First-principles data

Within r2SCAN meta-GGA, an O atom (bonded to 2 In, 1 Ga and 1 Zn; 2.85 Å from the defect) at an O vacancy (charge +2; the missing O was bonded to 2 In and 1 Ga; nearest metals Ga at 1.9 Å, In at 2.4 Å, In at 2.6 Å, Ga at 3.5 Å and Ga at 3.5 Å) in amorphous InGaZnO4 generated with a cooling rate of 270 K/ps (remark: such values missed their lab check; a learned potential made the glass) is found to have a C_Q(¹⁷O) of 3.79 MHz and an asymmetry parameter of the nuclear quadrupole interaction of 0.36.